compound; space group; system; functional; remark; result
β-Si3N4(0001) with 6.0 NH2 and 6.0 NH per nm²; -; band of the antisymmetric N-H stretch of hydrogen-bonded NH2 bonded to Si (one mode per cell) at the reacting site after the step N-H* + MoF6 → N-MoF5* + HF, 1.5 nm² cell; DFT-PBEsol; the product may have lower forms; mean bond distance of the stretching bonds 1.025 Å
the gas-phase ligand exchange HfCl4 + Si2H6 → HfHCl3 + SiH3SiH2Cl; -; -; CCSD(T)//ωB97X-D3(BJ); "not checked against measurements; the saddle lies below the separated products; its basis overbinds saddles with such heavy atoms, so the barrier is probably too low"; enthalpy of activation at 298 K (singlet pathway, from separated reactants) 113.4 kJ/mol
nickel monosilicide (NiSi); Pnma; randomly distributed substitutional Pt on Ni sites, 24% of Ni sites, equivalent to 12.0 per 100 total lattice sites, no thermal vibrations, isotropic average; LDA + Kubo-Greenwood on PBEsol geometries; not checked against measurements; "ρ0 22.2 μΩ cm; ρ_res/c (c = defect concentration) 1.9 μΩ cm per % of sites"
intact O2 molecule in the interstitial space of amorphous In–Ga–Zn oxide (In/Ga/Zn = 3/1/1); -; void-adjacent site where it sits as triplet O2 in charge state 0, neither O bonded to a metal, EF at the CBM, relative to O2 gas; HSE06 (relaxed in HSE06); "a learned potential made the glass; not checked against measurements, and a related check on crystals missed; without dispersion; one site in one model"; "E_form, charge state 0 0.79 eV; E_form, charge state -1 0.72 eV; E_form, charge state -2 0.69 eV"
replacement of H2O in [TiCl4(H2O)2] by Cl⁻ to form [TiCl5(H2O)]⁻ in aqueous solution; -; -; r²SCAN-D4/SMD//B3LYP-D4 with 12 explicit outer waters; "the same calculation in ωB97M-V/SMD missed its lab check; the method's mean absolute error on like measurements is 1.9 log units"; log₁₀ K_bind (25 °C) -5.2
aqueous ligand exchange reaction [Hf(OH)6]²⁻ + H3PO4 → [Hf(HPO4)(OH)4(H2O)]²⁻ + H2O; -; ligand, in any protonation state: phosphate; LC-ωPBE-D3(BJ)/SMD//B3LYP-D4 with no outer waters; not checked against measurements, and ωB97M-V/SMD's mean absolute error on binding constants is 8.1 log units; decimal logarithm of the equilibrium constant K at 25 °C 22.8
OH-terminated amorphous SiO2 (4.1 OH nm⁻²); -; "tricarbonyl(trimethylenemethane)ruthenium adsorbed on a full inhibitor layer of trimethoxy(phenyl)silane (bound by SiPh(OMe)3 + H* → SiC8H11O2* + CH4O; 2.1 per nm²), 10 Pa gas pressure, 1.45 nm² cell"; transition-state theory on HSE06-D3(BJ)//r²SCAN+rVV10; "not checked against measurements; one patch of a glass that a learned potential made; the slab has a lower form; with estimated vibrations"; log10 of the equilibrium site occupancy (fraction of sites) by the intact molecule at 250 °C, neglecting reactions -7.8
clean Cu(111); -; N atom (bonded to H, and to 3 Cu of the surface) of intact adsorbed NH, adsorbed at a surface density of 1.14 × 10¹⁴ per cm²; PBEsol ΔSCF on r²SCAN+rVV10 geometries; -; N 1s core-level binding energy relative to EF (calibrated against one experimental peak) 396.64 eV
gaseous P(NMe2)⁻; -; doublet, anion of: (dimethylamido)phosphorus; ωB97X-D3(BJ); -; P–N separation 1.738 Å
SiCl3CH3 adsorbed on Mo(110); -; -; detailed balance with unit sticking on rev-vdW-DF2; this method missed its lab check on binding energies; "log10 k_des (s⁻¹) at 200 °C 9.4; log10 k_des (s⁻¹) at 300 °C 10.5; log10 k_des (s⁻¹) at 400 °C 11.2"
gas-phase reaction SbCl2(SMe) → SbCl2 + SMe; -; -; r²SCAN-D4//PBE0-D3(BJ); not checked against measurements; bond dissociation energy at 298 K (as an enthalpy) 239.0 kJ/mol
surface reaction cyclo[CH(SiI)CHCHCHCH]* → cyclo[CH(Si)CHCHCHCH]* + I* over the Si-terminated (10-12) plane of TaSi2; -; -; RPBE//rev-vdW-DF2; "not checked against measurements; the surface itself rearranges"; ΔE_rxn (species adsorbed separately) -0.54 eV
boron nitride (BN); F-43m; B-site vacancy, q = -2, S = 1/2, approximately C_3v symmetry; DD-PBE0 on HSE06 geometries; -; "total spin population on the B atoms -0.01 electrons; total spin population on the N atoms 1.01 electrons"
(2×1)-reconstructed Si(100) surface with one Si–NH2 and one Si–H per dimer, all Si–NH2 on the same side of the row; -; "Mo atom (in ClMoO2; bonded to 2 O and Cl, and to N of the surface) of the adsorbed product of the step N-H* + MoO2Cl2 → N-MoO2Cl* + HCl, adsorbed at a surface density of 0.85 × 10¹⁴ per cm²"; HSE06 ΔSCF on r²SCAN+rVV10 geometries; "its lab check passed, but had no case like this; its calibration, in a metal, may not carry over; the product may have lower forms; less sure, as electrons probably drifted into a level that the hole pulls down; functionals disagree widely; less sure for a transition metal in a compound"; EB(Mo 3d5/2) (adsorbate-free surface E_vac = 0, calibrated to one experimental line) 236.37 eV
gaseous SiCl3(StBu)⁻; -; doublet, in loosely held pieces, anion of: (tert-butanethiolato)trichlorosilane; ωB97X-D3(BJ); -; zero-point energy 3.394 eV
gas-phase reaction SiH3Br → SiHBr + H2; -; -; ωB97M-V//PBE0-D3(BJ); not checked against measurements; ΔH_rxn at 298 K 188.1 kJ/mol